First-principles data

At the r²SCAN+rVV10 level, the (010) surface of BiAlHf2Ti4O16 in P2/c shows a semilocal ionisation energy of 8.31 eV and a semilocal electron affinity of 6.16 eV. At the r²SCAN+rVV10 level, the (1 1 0) surface plane of HgBeO2 in I-4m2 shows a semilocal ionisation energy of 6.11 eV and a semilocal electron affinity of 4.79 eV. At the r²SCAN+rVV10 level, the (1 1 0) surface plane of CsAl2SbTe2 in P-4m2 shows a semilocal ionisation energy of 4.72 eV and a semilocal electron affinity of 3.32 eV. At the r²SCAN+rVV10 level, the (2 1 0) surface plane of K7AsS2 in Pnma shows a semilocal ionisation energy of 1.88 eV and a semilocal electron affinity of 0.74 eV. At the r2SCAN level, the (001) surface of RaBa3SrO(O2)4 in I4mm shows a semilocal ionisation energy of 4.48 eV and a semilocal electron affinity of 2.09 eV. At the r2SCAN level, the (1 0 0) surface plane of SrHfSiO5 in C2/c (against: GaN) shows a semilocal ionisation energy of 6.61 eV and a semilocal electron affinity of 1.29 eV. At the r2SCAN level, the (0001) surface plane of cesium orthoborate (Cs3BO3) in R-3c shows a semilocal ionisation energy of 1.24 eV and a semilocal electron affinity of -0.63 eV. At the r²SCAN+rVV10 level, the (1 0 0) surface plane of Hg2SO3F4 in P21/c shows a semilocal ionisation energy of 8.38 eV and a semilocal electron affinity of 6.83 eV. At the r²SCAN+rVV10 level, the (1 0 2) surface plane of ThZnAsN in P4/nmm (against: TiO2) shows a semilocal ionisation energy of 4.06 eV and a semilocal electron affinity of 3.48 eV. According to r²SCAN+rVV10, the (0 0 1) surface plane of CaMoS4 in C2/m has a semilocal ionisation energy of 6.75 eV and a semilocal electron affinity of 5.42 eV. According to r²SCAN+rVV10, the (0001) surface of Rb3Na(TeO3)2 in P-3 (against: Si) has a semilocal ionisation energy of 4.49 eV and a semilocal electron affinity of 0.56 eV. At the r²SCAN+rVV10 level, the (11-20) surface plane of SnGe4O(AsO4)6 in R-3 shows a semilocal ionisation energy of 9.61 eV and a semilocal electron affinity of 6.04 eV. According to r2SCAN, the (01-15) surface plane of Ba2CaB6O12 in R-3 has a semilocal ionisation energy of 6.71 eV and a semilocal electron affinity of 0.99 eV. At the r²SCAN+rVV10 level, the (0 1 1) surface plane of disodium selenate (Na2SeO4) in Fddd shows a semilocal ionisation energy of 5.79 eV and a semilocal electron affinity of 1.46 eV. At the r²SCAN+rVV10 level, the (1 0 0) surface plane of Ca3GeO4(O2) in Pnma shows a semilocal ionisation energy of 3.31 eV and a semilocal electron affinity of -0.50 eV. At the r²SCAN+rVV10 level, the (01-12) surface of Sr4Hf3Si(BO3)8 in R-3 shows a semilocal ionisation energy of 7.08 eV and a semilocal electron affinity of 1.46 eV.